{"formula": "PtPdSn2", "sg": "P-3m1", "xc": "PET-OMat-S (machine-learned potential)", "lowest ω_opt(Γ) (< 0 if imaginary) [cm^-1]": 90.31}
{"formula": "Fe5 Ni4 Pt3", "sg": "Pm, no. 6", "xc": "MACE-MPA-0 (machine-learned potential)", "lowest ω_opt(Γ) (< 0 if imaginary) [cm^-1]": 74.00}
{"formula": "O1 Zn1", "sg": "F-43m, no. 216", "case": "biaxially strained by -4.5% in the (110) plane", "xc": "WC", "lowest ω_opt(Γ) (< 0 if imaginary) [cm^-1]": 397.6}
{"formula": "Sb1 Sc1 Se2 Te1", "sg": "R3m, no. 160", "xc": "PET-OMat-S+D3(BJ) (machine-learned potential)", "lowest ω_opt(Γ) (< 0 if imaginary) [cm^-1]": 48.54}
{"formula": "N2 S1 Zr2", "sg": "P6_3/mmc, no. 194", "case": "ε_[1-100] = -3%, uniaxial", "xc": "DFT-r2SCAN", "lowest ω_opt(Γ) (< 0 if imaginary) [cm^-1]": 65.85, "one-third of the trace of the high-frequency dielectric tensor": 8.637, "orientationally averaged refractive index in the long-wavelength limit": 2.939}
{"formula": "Ta2SiGe", "sg": "Pmmm", "xc": "DFT-PBE", "lowest ω_opt(Γ) (< 0 if imaginary) [cm^-1]": -88.13}
{"formula": "B2 RuAl", "sg": "Pm-3m", "case": "+1% uniaxial strain along [111]", "xc": "PET-OMAD-S (machine-learned potential)", "lowest ω_opt(Γ) (< 0 if imaginary) [cm^-1]": 302.3}
{"formula": "In2 N1 V3", "sg": "P4_132, no. 213", "xc": "PET-OMat-S (machine-learned potential)", "lowest ω_opt(Γ) (< 0 if imaginary) [cm^-1]": -79.49}
{"formula": "Al1 Au1 Ga1", "sg": "F-43m, no. 216", "xc": "SevenNet-l3i5 (machine-learned potential)", "lowest ω_opt(Γ) (< 0 if imaginary) [cm^-1]": 119.6}
{"formula": "Cs4SnPCl3", "sg": "P-6m2", "xc": "PET-MAD-S 1.6 (machine-learned potential)", "lowest ω_opt(Γ) (< 0 if imaginary) [cm^-1]": -67.50}
{"formula": "zinc-blende CuCl", "case": "biaxially strained by +0.75% in the (110) plane", "xc": "GFN1-xTB (tight binding)", "lowest ω_opt(Γ) (< 0 if imaginary) [cm^-1]": 214.1}
{"formula": "Al3 Co1", "sg": "Pm-3m, no. 221", "case": "ε_[111] = +3%, uniaxial", "xc": "CHGNet 0.3.0 (machine-learned potential)", "lowest ω_opt(Γ) (< 0 if imaginary) [cm^-1]": -115.9}
{"formula": "Cu3 Ir1", "sg": "I4/mmm, no. 139", "xc": "PET-OMat-S (machine-learned potential)", "lowest ω_opt(Γ) (< 0 if imaginary) [cm^-1]": 138.2}
{"formula": "Ta2Hf3Si", "sg": "P63/mmc", "xc": "PET-OMat-S (machine-learned potential)", "lowest ω_opt(Γ) (< 0 if imaginary) [cm^-1]": -98.93}
{"formula": "hexagonal CdTe", "xc": "DFT-PBEsol", "lowest ω_opt(Γ) (< 0 if imaginary) [cm^-1]": 27.20}
{"formula": "La1 Mg4 Na1 P4", "sg": "P2/m, no. 10", "xc": "PET-OMat-S+D3(BJ) (machine-learned potential)", "lowest ω_opt(Γ) (< 0 if imaginary) [cm^-1]": 106.5}
{"formula": "Co1 Ge2 Ir1", "sg": "P2_1, no. 4", "xc": "MACE-MPA-0 (machine-learned potential)", "lowest ω_opt(Γ) (< 0 if imaginary) [cm^-1]": 72.25}
{"formula": "TiTaNb5Ru7", "sg": "Amm2", "xc": "PET-MAD-S 1.6 (machine-learned potential)", "lowest ω_opt(Γ) (< 0 if imaginary) [cm^-1]": -56.83}
{"formula": "TiSi", "sg": "Cmmm", "case": "+0.75% biaxial strain in the (001) plane", "xc": "DFT-PBE", "lowest ω_opt(Γ) (< 0 if imaginary) [cm^-1]": 126.2}
{"formula": "marcasite-type RuSb2", "case": "biaxially strained by -2% in the (001) plane", "xc": "DFT-r2SCAN", "lowest ω_opt(Γ) (< 0 if imaginary) [cm^-1]": 95.14}
{"formula": "ReO3-type WO3", "case": "biaxially strained by +0.5% in the (001) plane", "xc": "DFT-PBE", "lowest ω_opt(Γ) (< 0 if imaginary) [cm^-1]": -302.4}
{"formula": "YScInN3", "sg": "P3m1", "case": "on the lattice of YScGaN3", "xc": "DFT-PBE", "lowest ω_opt(Γ) (< 0 if imaginary) [cm^-1]": 123.2, "one-third of the trace of the high-frequency dielectric tensor": 9.091}
{"formula": "ordered ZrS1.75Se0.25", "sg": "P3m1, no. 156", "xc": "PET-MAD-S 1.6+D3(BJ) (machine-learned potential)", "lowest ω_opt(Γ) (< 0 if imaginary) [cm^-1]": 20.00}
{"formula": "S1 Se1 Zr1", "case": "two-dimensional crystal", "xc": "DFT-r2SCAN", "lowest ω_opt(Γ) (< 0 if imaginary) [cm^-1]": 119.9}
{"formula": "Co2GaAl", "sg": "P4/mmm", "case": "+2% biaxial strain in the (110) plane, other dimensions held", "xc": "DFT-PBE", "lowest ω_opt(Γ) (< 0 if imaginary) [cm^-1]": 160.0}
{"formula": "ordered Sn0.25Si0.75", "sg": "P-4m2, no. 115", "case": "in the Si3Ge lattice", "xc": "DFT-PBE", "lowest ω_opt(Γ) (< 0 if imaginary) [cm^-1]": 58.49}
{"formula": "Hf3 Sb2 W3", "sg": "R32, no. 155", "xc": "PET-MAD-S 1.6 (machine-learned potential)", "lowest ω_opt(Γ) (< 0 if imaginary) [cm^-1]": 77.04}
{"formula": "Hf1 O10 Sc4 Zr1", "sg": "Amm2, no. 38", "xc": "MACE-MPA-0+D3(BJ) (machine-learned potential)", "lowest ω_opt(Γ) (< 0 if imaginary) [cm^-1]": 102.6}
{"formula": "ordered Ge0.25Si0.75", "sg": "P2/m, no. 10", "case": "biaxially strained by +1.6% in the (001) plane", "xc": "DFT-PBEsol", "lowest ω_opt(Γ) (< 0 if imaginary) [cm^-1]": 73.62}
{"formula": "Mg2AsBr", "sg": "R3m", "case": "at 6 GPa", "xc": "vdW-DF-cx", "lowest ω_opt(Γ) (< 0 if imaginary) [cm^-1]": 54.37}
{"formula": "PdPtNi6", "sg": "Pmm2", "xc": "PET-OMat-S (machine-learned potential)", "lowest ω_opt(Γ) (< 0 if imaginary) [cm^-1]": 99.80}
{"formula": "ZrTi3O8", "sg": "P2", "case": "at 10 GPa", "xc": "rigid-ion Morse (force field)", "lowest ω_opt(Γ) (< 0 if imaginary) [cm^-1]": 224.1}